1. tetragonal LaCuIn₃ [I4mm, no. 107]: MS-PBEl theoretical Eg 0.00 eV
2. tetragonal TiCuGa₂ [P4/mmm, no. 123]: HSE06 bulk modulus 125 GPa
3. orthorhombic ZrSSe [Pmn2₁, no. 31]: vdW-DF3-opt2 volume per atom 24.2 Å^3/atom
4. Ti3AgN2 [P63/mmc]: r2SCAN (remark: doubtful: the average over energy may be far from the value at the Fermi level itself, and can even change the other way) DOS near EF (about ±0.4 eV) 0.585 states/eV per atom
5. BaLaCd2Sn2 [P-3m1]: r2SCAN (remark: doubtful: it relaxed to a cell whose proportions differ from the given one's by over 8%) DOS near EF (about ±0.2 eV) 0.435 states/eV per atom, polarization-averaged intraband plasma energy 2.280 eV, unscreened plasma energy in the basal plane 2.729 eV, Drude plasma energy ħω_p along the c axis 0.838 eV, direction-averaged resistivity scaling figure of merit (ρ0λ) 36.58 10⁻¹⁶ Ω m², in-plane ρλ product 26.25 10⁻¹⁶ Ω m²
6. WC-type tantalum carbide, [112̄0]–[11̄00] shear strain: +3.38%: HSE06 (remark: without LO-TO splitting) top zone-centre optical mode 518 cm-1
7. trigonal Mg₂ZnAs₂ [P3m1, no. 156]: LDA (remark: doubtful: it includes the strain energy of another functional's geometry) formation energy per atom -0.48 eV atom⁻¹
8. orthorhombic ordered Sn₀.₆Ge₀.₄ [Imm2, no. 44]: r2SCAN+SOC formation energy per atom 0.06 eV atom⁻¹
9. rhombohedral Ba₃MgO₄ [R3̄c, no. 167]: GW (G0W0@r2SCAN) theoretical Eg 3.43 eV
10. tetragonal Na₂Bi₂O₂SSe [P4mm, no. 99], +0.75% axial strain in the [001] direction: r2SCAN theoretical minimum direct band gap 1.700 eV
11. orthorhombic Li₂CaCl₂Br₂ [Cmmm, no. 65]: HSE06 minimum optical phonon frequency ω_min at the Γ point (imaginary modes negative) -126.9 cm-1
12. monoclinic ordered Mg₀.₅Cd₀.₂₅Zn₀.₂₅Se [Cm, no. 8], under biaxial strain of -1.6% in the (001) plane: HSE06 theoretical minimum direct band gap 2.594 eV
13. cubic perovskite BaMoO₃ [Pm3̄m, no. 221], -1% axial strain in the [001] direction: HSE06 volume per atom 12.9 Å^3/atom
14. monoclinic Ag₂ZnGeS₄ [Pc, no. 7]: BEEF-vdW volume per atom 22.7 Å^3/atom
15. orthorhombic ordered Cs₂AuP₀.₅Sb₀.₅ [Amm2, no. 38]: PET-MAD-S 1.6 (machine-learned potential) Voigt–Reuss–Hill shear modulus 6.19 GPa, Hill Young's modulus EH 16.52 GPa, Poisson's ratio (Voigt–Reuss–Hill average) 0.334, polycrystalline longitudinal sound velocity 2.073 km s⁻¹, polycrystalline transverse sound velocity 1.034 km s⁻¹, Debye temperature (elastic) 102.2 K
16. CaRhAl4Si2 [P4/mmm]: HSE12s DOS near EF (about ±0.2 eV) 0.149 states/eV per atom
17. monoclinic La₂CrMoO₈ [C2, no. 5], +1% axial strain in the [001] direction: SevenNet-0 (machine-learned potential) volume per atom 13.9 Å^3/atom
18. Zr3NbGa2N2 [P3m1], on the lattice of Ti3NbGa2N2: PBEsol DOS near EF (about ±0.2 eV) 0.397 states/eV per atom
19. HfNiCuAl [Imm2]: r2SCAN volume per atom 14.2 Å^3/atom
20. KNa2As [Fm-3m]: PBEsol on HSE06 bands with spin–orbit coupling orientation-averaged electron mobility at room temperature 436.9 cm²/(V s)
21. tetragonal ordered AlP₀.₂₅As₀.₅Sb₀.₂₅ [P4̄2m, no. 111], constrained to the Ga₄PAs₂Sb lattice: HISS theoretical Eg 1.53 eV
22. D022 VPd₃, [100]–[001] shear strain: +4.5%: GAM (remark: doubtful) strain energy per atom 10.63 meV/atom, tangential stress 4.808 GPa
23. hexagonal TiZn₃ [P6₃/mmc, no. 194], constrained to the ZrZn₃ lattice: PBEsol DOS near EF (about ±0.2 eV) 0.589 states/eV per atom
24. rhombohedral Gd₂N [R3̄m, no. 166]: MACE-MPA-0 (machine-learned potential) (remark: without LO-TO splitting) top zone-centre optical mode 306 cm-1
25. monoclinic CsCdAs [C2/m, no. 12]: r2SCAN (remark: doubtful) average ε∞ 7.040, direction-averaged n(0) 2.653
26. AgAl3As2Se2 [P-4m2]: LDA Debye temperature (elastic) 288.0 K
27. monoclinic YLu₃Sb₂Se₂ [Cm, no. 8]: HSE06 theoretical Eg 0.00 eV
28. monoclinic Cd₄Hg₂Se₂Te₃S [C2, no. 5]: r2SCAN hole conductivity effective mass (directional harmonic mean) 0.139 m_e, largest normal-mode wavenumber at the simulation cell's Brillouin-zone center 251.2 cm-1, mixing enthalpy with respect to Imm2 Cd₂HgSeTe₂ and Imm2 Cd₂HgSeS₂ 16.58 meV/atom
29. trigonal TaMo₃CN₃ [P3m1, no. 156]: optB86b-vdW (remark: doubtful: it includes the strain energy of another functional's geometry) formation energy per atom -0.28 eV atom⁻¹
30. MgLaAuGa [F-43m]: MS-PBEl volume per atom 22.6 Å^3/atom
31. orthorhombic TaMo₂N [Cmmm, no. 65]: PBEsol minimum optical phonon frequency ω_min at the Γ point (imaginary modes negative) 102.5 cm-1
32. rhombohedral ordered Ba₀.₅Ca₀.₅ [R3̄m, no. 166]: MACE-MPA-0 (machine-learned potential) volume per atom 52.3 Å^3/atom